{"compound": "In5Y3", "space_group": "Cmcm", "system": "r2SCAN structure, axes b < a < c", "method": "HSE06 + Boltzmann transport with a constant mean free path", "remark": "not checked against measurements", "Δρ_⊥/ρ_0 (orbital, averaged over three axes, Bλ = 100 T·nm) [%]": 4.0, "Δρ_⊥/ρ_0 (orbital, averaged over three axes, Bλ = 1000 T·nm) [%]": 72, "orbital Δρ/ρ (B ∥ I, three-axis average, Bℓ = 100 T nm) [%]": 1.7, "orbital Δρ/ρ (B ∥ I, three-axis average, Bℓ = 1000 T nm) [%]": 19}
{"compound": "Li2Tl", "space_group": "Cmcm", "system": "r2SCAN structure, axes a < c < b", "method": "r2SCAN with spin–orbit coupling + Boltzmann transport with a constant mean free path", "remark": "not checked against measurements", "Δρ_⊥/ρ_0 (orbital, averaged over three axes, Bλ = 100 T·nm) [%]": 1.2, "Δρ_⊥/ρ_0 (orbital, averaged over three axes, Bλ = 1000 T·nm) [%]": 31, "orbital Δρ/ρ (B ∥ I, three-axis average, Bℓ = 100 T nm) [%]": 0.36, "orbital Δρ/ρ (B ∥ I, three-axis average, Bℓ = 1000 T nm) [%]": 13}
{"compound": "Ni2Hf3Si3", "space_group": "Cmcm", "system": "r2SCAN structure, axes a < b < c", "method": "LAK + Boltzmann transport with a constant mean free path", "remark": "not checked against measurements", "Δρ_⊥/ρ_0 (orbital, averaged over three axes, Bλ = 100 T·nm) [%]": 1.3, "Δρ_⊥/ρ_0 (orbital, averaged over three axes, Bλ = 1000 T·nm) [%]": 23, "orbital Δρ/ρ (B ∥ I, three-axis average, Bℓ = 100 T nm) [%]": 0.55, "orbital Δρ/ρ (B ∥ I, three-axis average, Bℓ = 1000 T nm) [%]": 9.9}
{"compound": "CaBe2Ge2-type Pt2SrAs2", "system": "r2SCAN structure", "method": "LAK + Boltzmann transport with a constant mean free path", "remark": "not checked against measurements", "Δρ_⊥/ρ_0 (orbital, averaged over three axes, Bλ = 100 T·nm) [%]": 2.5, "Δρ_⊥/ρ_0 (orbital, averaged over three axes, Bλ = 1000 T·nm) [%]": 55, "orbital Δρ/ρ (B ∥ I, three-axis average, Bℓ = 100 T nm) [%]": 1.4, "orbital Δρ/ρ (B ∥ I, three-axis average, Bℓ = 1000 T nm) [%]": 19}
{"compound": "L12 PbPd3", "system": "r2SCAN structure", "method": "PBEsol + Boltzmann transport with a constant mean free path", "remark": "not checked against measurements", "Δρ_⊥/ρ_0 (orbital, averaged over three axes, Bλ = 100 T·nm) [%]": 3.8, "Δρ_⊥/ρ_0 (orbital, averaged over three axes, Bλ = 1000 T·nm) [%]": 93, "orbital Δρ/ρ (B ∥ I, three-axis average, Bℓ = 100 T nm) [%]": 0.88, "orbital Δρ/ρ (B ∥ I, three-axis average, Bℓ = 1000 T nm) [%]": 4.8}
{"compound": "YCBr", "space_group": "C2/m", "system": "r2SCAN structure, axes b < a < c", "method": "r2SCAN + Boltzmann transport with a constant mean free path", "remark": "not checked against measurements; without dispersion, so weakly bound layers or chains may lie too far apart", "Δρ_⊥/ρ_0 (orbital, averaged over three axes, Bλ = 100 T·nm) [%]": 0.76, "Δρ_⊥/ρ_0 (orbital, averaged over three axes, Bλ = 1000 T·nm) [%]": 39, "orbital Δρ/ρ (B ∥ I, three-axis average, Bℓ = 100 T nm) [%]": 0.49, "orbital Δρ/ρ (B ∥ I, three-axis average, Bℓ = 1000 T nm) [%]": 19}
{"compound": "LaTe2", "space_group": "Pma2", "system": "r2SCAN structure, axes b < a < c", "method": "r2SCAN + Boltzmann transport with a constant mean free path", "remark": "not checked against measurements; without dispersion, so weakly bound layers or chains may lie too far apart; its Fermi surface is small, so slight doping could change this greatly", "Δρ_⊥/ρ_0 (orbital, averaged over three axes, Bλ = 100 T·nm) [%]": 8.0, "Δρ_⊥/ρ_0 (orbital, averaged over three axes, Bλ = 1000 T·nm) [%]": 200, "orbital Δρ/ρ (B ∥ I, three-axis average, Bℓ = 100 T nm) [%]": 0.27, "orbital Δρ/ρ (B ∥ I, three-axis average, Bℓ = 1000 T nm) [%]": 2.7}
{"compound": "NiZrSb", "space_group": "Pnma", "system": "r2SCAN structure, axes b < a < c", "method": "r2SCAN with spin–orbit coupling + Boltzmann transport with a constant mean free path", "remark": "not checked against measurements", "Δρ_⊥/ρ_0 (orbital, averaged over three axes, Bλ = 100 T·nm) [%]": 2.3, "Δρ_⊥/ρ_0 (orbital, averaged over three axes, Bλ = 1000 T·nm) [%]": 51, "orbital Δρ/ρ (B ∥ I, three-axis average, Bℓ = 100 T nm) [%]": 0.79, "orbital Δρ/ρ (B ∥ I, three-axis average, Bℓ = 1000 T nm) [%]": 17}
{"compound": "polarite (BiPd)", "system": "r2SCAN structure, axes b < a < c", "method": "r2SCAN + Boltzmann transport with a constant mean free path", "remark": "not checked against measurements", "Δρ_⊥/ρ_0 (orbital, averaged over three axes, Bλ = 100 T·nm) [%]": 2.7, "Δρ_⊥/ρ_0 (orbital, averaged over three axes, Bλ = 1000 T·nm) [%]": 54, "orbital Δρ/ρ (B ∥ I, three-axis average, Bℓ = 100 T nm) [%]": 1.1, "orbital Δρ/ρ (B ∥ I, three-axis average, Bℓ = 1000 T nm) [%]": 16}
{"compound": "MgCu2-type Ni2Y", "system": "r2SCAN structure", "method": "PBEsol + Boltzmann transport with a constant mean free path", "remark": "not checked against measurements", "Δρ_⊥/ρ_0 (orbital, averaged over three axes, Bλ = 100 T·nm) [%]": 3.1, "Δρ_⊥/ρ_0 (orbital, averaged over three axes, Bλ = 1000 T·nm) [%]": 60, "orbital Δρ/ρ (B ∥ I, three-axis average, Bℓ = 100 T nm) [%]": 0.68, "orbital Δρ/ρ (B ∥ I, three-axis average, Bℓ = 1000 T nm) [%]": 9.3}
{"compound": "In11Ni6La5", "space_group": "Cmmm", "system": "r2SCAN structure, axes c < a < b", "method": "LAK + Boltzmann transport with a constant mean free path", "remark": "not checked against measurements", "Δρ_⊥/ρ_0 (orbital, averaged over three axes, Bλ = 100 T·nm) [%]": 3.2, "Δρ_⊥/ρ_0 (orbital, averaged over three axes, Bλ = 1000 T·nm) [%]": 77, "orbital Δρ/ρ (B ∥ I, three-axis average, Bℓ = 100 T nm) [%]": 1.5, "orbital Δρ/ρ (B ∥ I, three-axis average, Bℓ = 1000 T nm) [%]": 27}
{"compound": "Sn3NiBa", "space_group": "I4mm", "system": "r2SCAN structure", "method": "LAK + Boltzmann transport with a constant mean free path", "remark": "not checked against measurements", "Δρ_⊥/ρ_0 (orbital, averaged over three axes, Bλ = 100 T·nm) [%]": 2.1, "Δρ_⊥/ρ_0 (orbital, averaged over three axes, Bλ = 1000 T·nm) [%]": 46, "orbital Δρ/ρ (B ∥ I, three-axis average, Bℓ = 100 T nm) [%]": 1.3, "orbital Δρ/ρ (B ∥ I, three-axis average, Bℓ = 1000 T nm) [%]": 20}
{"compound": "YZn12", "space_group": "I4/mmm", "system": "r2SCAN structure", "method": "HSE06 + Boltzmann transport with a constant mean free path", "remark": "not checked against measurements", "Δρ_⊥/ρ_0 (orbital, averaged over three axes, Bλ = 100 T·nm) [%]": 3.0, "Δρ_⊥/ρ_0 (orbital, averaged over three axes, Bλ = 1000 T·nm) [%]": 73, "orbital Δρ/ρ (B ∥ I, three-axis average, Bℓ = 100 T nm) [%]": 1.9, "orbital Δρ/ρ (B ∥ I, three-axis average, Bℓ = 1000 T nm) [%]": 31}
{"compound": "La4Al5Br2", "space_group": "Cmmm", "system": "r2SCAN structure, axes c < a < b", "method": "HSE06 + Boltzmann transport with a constant mean free path", "remark": "not checked against measurements", "Δρ_⊥/ρ_0 (orbital, averaged over three axes, Bλ = 100 T·nm) [%]": 3.5, "Δρ_⊥/ρ_0 (orbital, averaged over three axes, Bλ = 1000 T·nm) [%]": 80, "orbital Δρ/ρ (B ∥ I, three-axis average, Bℓ = 100 T nm) [%]": 1.7, "orbital Δρ/ρ (B ∥ I, three-axis average, Bℓ = 1000 T nm) [%]": 27}
{"compound": "SnIrY", "space_group": "Pnma", "system": "r2SCAN structure, axes b < a < c", "method": "r2SCAN with spin–orbit coupling + Boltzmann transport with a constant mean free path", "remark": "not checked against measurements", "Δρ_⊥/ρ_0 (orbital, averaged over three axes, Bλ = 100 T·nm) [%]": 2.3, "Δρ_⊥/ρ_0 (orbital, averaged over three axes, Bλ = 1000 T·nm) [%]": 56, "orbital Δρ/ρ (B ∥ I, three-axis average, Bℓ = 100 T nm) [%]": 0.77, "orbital Δρ/ρ (B ∥ I, three-axis average, Bℓ = 1000 T nm) [%]": 14}
{"compound": "InPd5P", "space_group": "P4/mmm", "system": "r2SCAN structure", "method": "r2SCAN + Boltzmann transport with a constant mean free path", "remark": "not checked against measurements", "Δρ_⊥/ρ_0 (orbital, averaged over three axes, Bλ = 100 T·nm) [%]": 1.0, "Δρ_⊥/ρ_0 (orbital, averaged over three axes, Bλ = 1000 T·nm) [%]": 40, "orbital Δρ/ρ (B ∥ I, three-axis average, Bℓ = 100 T nm) [%]": 0.23, "orbital Δρ/ρ (B ∥ I, three-axis average, Bℓ = 1000 T nm) [%]": 9.3}